Calculated properties

| Crystal | Space group | Method | Atomic volume [Å³ per atom] |
|---|---|---|---|
| ZnCuKF6 | Imma, No. 74 | DFT (r2SCAN) | 14.4 |
| HfLa2SeS4 | Pmc21, No. 26 | r²SCAN+rVV10 | 22.9 |
| Ga8Pt3U3 | Imm2, No. 44 | DFT (r2SCAN) | 18.5 |
| Ca2BC3N3 | Imm2, No. 44 | DFT (r2SCAN) | 14.5 |
| BeCuS2 | I-42d, No. 122 | DFT-PBE | 16.1 |
| PdFeF6 | R-3, No. 148 | r²SCAN+U | 12.6 |
| PrAsOS2 | P21/c, No. 14 | DFT-PBE | 23.0 |
| CuCdBS3 | C2 | HSEsol | 17.1 |